{"formula": "monoclinic Sc3In2AlN6", "sg": "C2/m", "xc": "GGA-PBE", "Hill shear modulus [GPa]": 110.0, "Hill-averaged Young's modulus [GPa]": 275.5, "ν_H": 0.253, "longitudinal wave velocity of the polycrystalline aggregate [km s⁻¹]": 7.650, "transverse sound velocity v_t of the polycrystalline aggregate [km s⁻¹]": 4.400}
{"formula": "cubic zinc(II) oxide", "sg": "F-43m", "xc": "GGA-PBEsol", "Hill shear modulus [GPa]": 38.81, "Hill-averaged Young's modulus [GPa]": 106.9, "elastic constant C11 [GPa]": 169.5, "elastic constant C12 [GPa]": 132.7, "elastic constant C44 [GPa]": 63.59, "experimental value": "ZnO (P63mc): Young's modulus 116 GPa (ceramic, 298 K, 1.8% porosity); ZnO (zincite, P63mc): shear modulus 46.3 GPa (single crystal, 298 K, constant electric field)"}
{"formula": "monoclinic In6As4SbP", "sg": "Cm", "xc": "PET-OMat-S (machine-learned potential)", "Hill shear modulus [GPa]": 24.91, "Hill-averaged Young's modulus [GPa]": 63.43, "highest phonon frequency at q = 0 for the cell used in the calculation [cm⁻¹]": 279.8, "In3As2Sb–In3As2P mixing energy (Imm2 endmembers as reference) [meV per atom]": 6.282}
{"formula": "orthorhombic molybdenum tetraboride", "sg": "Immm", "xc": "MACE-MPA-0 (machine-learned potential)", "Hill shear modulus [GPa]": 211.0, "Hill-averaged Young's modulus [GPa]": 503.3, "ν_H": 0.193, "longitudinal wave velocity of the polycrystalline aggregate [km s⁻¹]": 10.18, "transverse sound velocity v_t of the polycrystalline aggregate [km s⁻¹]": 6.281, "elastic-constant Debye temperature T_D [K]": 1005}
{"formula": "orthorhombic Co2RuNi2Si10", "sg": "Imm2", "xc": "GFN1-xTB (tight binding)", "Hill shear modulus [GPa]": 22.06, "Hill-averaged Young's modulus [GPa]": 62.52, "highest phonon frequency at q = 0 for the cell used in the calculation [cm⁻¹]": 385.8, "ν_H": 0.417, "longitudinal wave velocity of the polycrystalline aggregate [km s⁻¹]": 5.759, "transverse sound velocity v_t of the polycrystalline aggregate [km s⁻¹]": 2.172}
{"formula": "rhombohedral Na2TaAsO6", "sg": "R-3", "xc": "GGA-PBE", "Hill shear modulus [GPa]": 95.41, "Hill-averaged Young's modulus [GPa]": 238.8, "elastic constant C11 [GPa]": 308.6, "elastic constant C12 [GPa]": 86.32, "elastic constant C13 [GPa]": 87.72, "elastic constant C33 [GPa]": 298.5}
{"formula": "monoclinic In2ScGa2AlN6", "sg": "Cm", "xc": "SevenNet-l3i5 (machine-learned potential)", "Hill shear modulus [GPa]": 61.12, "Hill-averaged Young's modulus [GPa]": 161.2, "highest phonon frequency at q = 0 for the cell used in the calculation [cm⁻¹]": 663.7, "In2Ga3AlN6–In2Sc3AlN6 mixing energy (Cm endmembers as reference) [meV per atom]": 17.07}
{"formula": "cubic EuPb3Te4", "sg": "Pm-3m", "xc": "SevenNet-0 (machine-learned potential)", "Hill shear modulus [GPa]": 19.47, "Hill-averaged Young's modulus [GPa]": 49.67, "elastic constant C11 [GPa]": 91.68, "elastic constant C12 [GPa]": 9.40, "elastic constant C44 [GPa]": 11.18, "ν_H": 0.275}